Simulation summary

Within HSE06 on r²SCAN geometries, an H atom (of a hydroxyl; nearest O at 0.973 and 1.98 Å; its O has Zn at 1.91 Å (which has 4 O), In at 2.18 Å (6 O)) at interstitial H (charge +1; as a hydroxyl; nearest metals Zn at 2.4 Å, Ga at 2.6 Å, In at 2.7 Å, Ga at 2.9 Å and Ga at 3.3 Å) in amorphous mixed oxide of indium, gallium and zinc in the atomic proportions 1:4:1 (remark: such values missed their lab check, which had only other elements; a learned potential made the glass) is found to have a ²H QCC (C_Q) of 0.273 MHz and a η$_{Q}$ of 0.04. Within RPBE on r²SCAN geometries, Al diffusion by exchange with a vacancy in cubic RuSi (space group No. 221) (substitutional on the Ru site, paired with V_Ru) (remark: not checked against measurements; an upper bound; activation energies built on it missed their lab check) is found to have a migration energy for three-dimensional diffusion of 3.46 eV and an E$_{saddle}$,max (solute hops) − E$_{min}$ (solute–vacancy pair) of 1.18 eV. Within rev-vdW-DF2, the band of the Si-H stretch of SiH bonded to three Si (2 modes per cell) at the reacting site after the step SiHCl3(g) → SiHCl2* + Cl* (at two neighbouring top atoms (bare Si and bare Si)) on otherwise H-covered Si(111) (1.2 nm² cell) (remark: not checked against measurements; the product may have lower forms) is found to have a per-cell infrared absorption intensity for light polarized normal to the surface of 10 km/mol. An O atom (bonded to 1 Si at 1.61 Å and 1 Hf at 2.15 Å with an angle of 125°; 6.3 Å from the defect's centre; 0.7 Å into the amorphous SiO2 from the interface) at interstitial H (charge -1; 0.4 Å into the amorphous SiO2 from the interface) in a stack of (100)-oriented orthorhombic Hf$_{0.5}$Zr$_{0.5}$O$_{2}$ on amorphous SiO$_{2}$ was studied in HSE06 ΔSCF (remark: atoms' shifts narrowly missed their lab check; one small model of the interface; the alloy is an ordered stand-in), where its O 1s BE shift vs. the same atom without the defect equals -0.20 eV. AlN (wurtzite), Fe content 4.17% of cation sites (zero stress, one Al$_{46}$Fe$_{2}$N$_{48}$ SQS supercell, coherent switching path through the planar layered-hexagonal structure) was studied in PBEsol (remark: the same calculation in r2SCAN+rVV10 missed its lab check; real films switch at far lower fields), where its intrinsic switching field from the maximum slope of the energy path, forward equals 27.2 MV/cm and its intrinsic coercive field from the maximum slope of the switching path, backward equals 27.2 MV/cm. The band of the antisymmetric N-H stretch of hydrogen-bonded NH2 bonded to Hf and Si (one mode per cell) at the reacting site after the step N-HfCl3* + N2H4 → N-HfCl2(NHNH2)* + HCl (earlier: HfCl4 binds at N-H and loses Cl as HCl) on β-Si$_{3}$N$_{4}$(0001) surface terminated with 6.0 NH$_{2}$ and 6.0 NH per nm² (1.5 nm² supercell) was studied in rev-vdW-DF2 (remark: not checked against measurements; the product may have lower forms), where its per-cell infrared absorption intensity for light polarized normal to the surface equals 0.0 km/mol. Within DD-r²SCAN, a complex of Y replacing Hf and Y replacing Hf in ferroelectric orthorhombic HfO$_{2}$ (charge-state-specific ground-state geometry) (remark: the pair may not be bound; not checked against measurements) is found to have a lowest eigenvalue of the elastic dipole tensor in charge state -2, with the Fermi level at the VBM (positive for lattice expansion) of 16.6 eV, a P$_{2}$ (principal elastic dipole components ordered P$_{1}$ ≤ P$_{2}$ ≤ P$_{3}$, positive = expansive), q = -2, E$_{F}$ = E$_{VBM}$ of 22.0 eV and a maximum eigenvalue of the elastic dipole tensor P$_{ij}$ for q = -2 and E$_{F}$ = E$_{VBM}$ (positive = expansive) of 29.7 eV. the gas-phase abstraction Ni(dmap)2 + CH3 → Ni(CH3N(CH3)CH2C(CH3)O)(dmap) + CH4 (dmap: 1-dimethylamino-2-propoxide) was studied in PBE0-D3(BJ)//ωB97X-D3(BJ) (remark: the same calculation in ωB97M-V missed its lab check on transition metals' reaction enthalpies), where its H(products) − H(reactants) at 298 K equals -95.7 kJ/mol. Within r²SCAN on HSE06 geometries, Zr on Al's site next to Zr on Al's site in wurtzite AlN (space group P63mc) (charge +1, spin 1/2, about Cs symmetry, nucleus: N with 2 Al at 1.85 to 1.87 Å and 2 Zr at 2.06 to 2.07 Å, 2.06 Å from the atom with the most spin) (remark: in a test radical the isotropic part was over 25% off the all-electron value) is found to have an isotropic ¹⁴N hfcc of 1.20 MHz and a nitrogen-14 anisotropic hyperfine parameter (A∥ − a)/2 of 2.54 MHz. F-43m BP with [O_P] = 1.3×10²¹ cm⁻³ (3.12% of P sites) (periodic array of neutral dopants, at the undoped r2SCAN lattice, a competing form, site symmetry -43m) was studied in r2SCAN (remark: not checked against measurements), where its relative energy ΔE with respect to the lowest-energy configuration of site symmetry 3m equals 0.58 eV, its mean O nearest-neighbour bond length equals 1.881 Å and its O off-center displacement equals 0.00 Å. Within PBE0-D3(BJ)/SMD//B3LYP-D4, the aqueous cleavage of the Si-H bond of SiH2(GeH3)-H (a cluster model of SiGe) by F⁻ with NH4⁺ (3 further explicit waters, etchant at 1 mol/L, its parts already together, associative path) (remark: this method missed its lab check; the change with temperature is unreliable) is found to have a common logarithm of the transition-state theory (TST) rate per bond per second with 1 molar pre-associated etchant at 80 °C of -1.7. B replacing Se in cubic ordered ZnSe$_{0.25}$S$_{0.75}$ (space group No. 215) (atomically ordered alloy) was studied in r2SCAN (remark: this charge state isn't settled), where its Bader charge of the B atom in charge state +1 equals 0.04 e and its Bader charge of the B atom in charge state -1 equals -0.67 e. A complex of F replacing O and Ti replacing Zr in m-ZrO$_{2}$ (charge-state-specific ground-state geometry) was studied in HSE06 (remark: not checked against measurements), where its ΔV$_{rel}$ (q = -1, E$_{F}$ = E$_{V}$) equals 0.5 Å3 and its relaxation volume for q = -1, E$_{F}$ at the CBM equals 1.0 Å3. An ordered monolayer of the phosphonic acid C10H6F17O3P (R-PO(OH)2 → RPO3H* + ½ H2, R = 1H,1H,2H,2H-perfluorodecyl) on Ti(0001) (clean surface) (2.25 × 10¹⁴ molecules/cm², 1 per cell) was studied in rev-vdW-DF2 (remark: not checked against measurements; r2SCAN+rVV10's magnetism here may be an artefact; without spin, though the layer may be magnetic), where its energy change per molecule on reaction of the gas with the uncoated surface (negative if energy is released) equals -4.82 eV and its reaction energy per unit area relative to the uncoated surface and gas-phase molecules (negative = favorable) equals -10.8 eV/nm². A P interstitial in cubic AuAl$_{2}$ (space group No. 225) (most stable, P-for-Au kick-out, P surrounded by 8 Al, host Au relaxed off lattice sites, reservoir P2(g)) was studied in RPBE on rescaled r²SCAN geometries (remark: not checked against measurements; the lowest interstitial has a host atom off its site, which may take a high barrier to reach; in the undisturbed crystal it would dissolve less, bind to vacancies more strongly and perhaps move faster), where its E$_{sol}$ (no ZPE) equals 1.18 eV and its solution energy with zero-point vibrational energy (ZPVE) evaluated at the r2SCAN level equals 1.20 eV. H interstitial near the Ge(111) interface with GeO$_{2}$ (site in a-GeO$_{2}$ at 1.5 Å from interface no. 1, coordinated by 1 O in the +1 state and by 1 O in the -1 state) was studied in HSE06 (remark: one site in one model; the H stays a proton, with its electrons on the stack's own atoms; this method missed its lab check), where its one third of the trace of the 73Ge hyperfine tensor A, atom with the most spin, charge state 0 equals -225.3 MHz. 3C-SiC:Cd (F-43m, [Cd] = 3.0×10²¹ cm⁻³, 6.25% of Si sites) (periodic dopants in the neutral charge state, lattice vectors of the r2SCAN-relaxed undoped host, spin-orbit effects omitted) was studied in TASK on r²SCAN geometries (remark: not checked against measurements; its carriers are neither clearly free nor bound; the valence band edge is ill-defined), where its computed mean energy of the second-lowest minority-spin in-gap impurity band relative to the VBM equals 0.68 eV, its computed band bottom of the second-lowest minority spin impurity band in the band gap above the valence band maximum equals 0.49 eV, its computed upper edge of the second-lowest minority-spin in-gap impurity band relative to the VBM equals 0.89 eV, its filling of the second-lowest spin-minority impurity band within the gap equals 5 %, its Cd character of the second-lowest minority-spin in-gap impurity band equals 18 % and its percentage of the second-lowest-energy minority-spin dopant-induced gap band residing on atoms next to cadmium equals 40 %. Within DD-PBE0 on HSE06 geometries, an In-on-P antisite defect in InP (charge -1, spin 1/2, about Cs symmetry, nucleus: In with 4 In at 2.63 to 2.79 Å, part of the defect and with the most spin) is found to have an atomic spin population (Voronoi partitioning) of 0.262 electrons. Within r2SCAN, an O atom (bonded to 3 In; 2.70 Å from the defect) at interstitial H (charge -1; as H on metal; nearest metals In at 1.9 Å, In at 2.8 Å, In at 2.8 Å, In at 3.1 Å and In at 3.5 Å) in In$_{2}$O$_{3}$ (amorphous) (remark: such values missed their lab check; a learned potential made the glass; usually not the lowest form at this charge) is found to have a ¹⁷O quadrupole coupling constant (C_Q) of 5.77 MHz and a η$_{Q}$ of 0.41. Within ωB97X-V, the reactant complex of the gas-phase protolysis Ni(tmeda)Cl2 + HN(CH3)2 → Ni(N(CH3)2)(tmeda)Cl + HCl (triplet; tmeda: tetramethylethylenediamine) is found to have a H-Cl bond distance (bond that forms during the reaction) of 2.54 Å and a H-Cl Mayer bond order (bond formed by the reaction) of 0.05. the Si–Si bond-breaking reaction of OH⁻ with SiF$_{3}$-SiF$_{3}$, a cluster model for silicon, in water (explicit solvation by 3 further H2O, 1 mol dm⁻³ etchant, by an associative mechanism) was studied in r²SCAN-D4/SMD//B3LYP-D4 (remark: this method missed its lab check; in ωB97M-V/SMD it lies below a neighboring minimum, so is no barrier from that side), where its Gibbs energy of the fourth transition state relative to the separated reactants (Si-O forms and 2 H transfers, 25 °C) equals -96.7 kJ/mol. Within r²SCAN-D4/SMD//B3LYP-D4, aqueous cleavage of the Hf-O bond in Hf(OH)$_{3}$-OZr(OH)$_{3}$ (cluster model of doped or mixed HfO$_{2}$) by OH⁻ (microsolvated by 3 additional H2O, c(etchant) = 1 mol/L, bond hydrolysis) (remark: this method missed its lab check; the change with temperature is unreliable; the metal has fewer neighbors than in many solids, so may react far more easily than its film; the metal may hold too few waters; ωB97M-V's barriers on metals are below measured ones; forms with a further bridge, which can be much lower, were left out) is found to have a log10 of the Eyring rate constant per bond (s⁻¹) at 80 °C and 1 M etchant of 4.7. Within PBEsol ΔSCF on HSE06 geometries, an O atom (bonded to 1 C at 1.42 Å and 1 Si at 1.62 Å with an angle of 138°; 3.0 Å from the defect's centre; 0.6 Å into the amorphous SiO2 from the interface at the C face (000-1) of 4H-SiC) at interstitial H (charge +1; 0.2 Å into the amorphous SiO2 from the interface at the C face (000-1) of 4H-SiC) in a stack of 4H-SiC with a nitrided SiO$_{2}$ dielectric on its polar faces (remark: atoms' shifts narrowly missed their lab check; one small model of the interface) is found to have an O 1s core-level shift with respect to the mean binding energy in the interior of a-SiO$_{2}$ without the defect of 0.19 eV, an O 1s ΔBE (initial-state part, ref. mean BE inside a-SiO$_{2}$ without the defect) of 0.99 eV and a screening contribution to the O 1s binding-energy shift with respect to the average inside the a-SiO$_{2}$ without the defect of -0.80 eV. Within HSE06, Ni replacing Mg in MgO (charge +1, spin 1/2, about D4h symmetry, nucleus: O with 1 Ni at 1.95 Å and 5 Mg at 2.11 to 2.31 Å, 1.95 Å from the atom with the most spin, mean of 4 alike) is found to have a smallest-magnitude principal value of the ¹⁷O hyperfine tensor of -2.67 MHz, a ¹⁷O HFC principal value A$_{ii}$ (second largest in magnitude) of -11.2 MHz, a largest-magnitude principal value of the ¹⁷O hyperfine tensor of -11.3 MHz and a core-polarization contribution to the ¹⁷O isotropic hyperfine coupling constant of -3.89 MHz.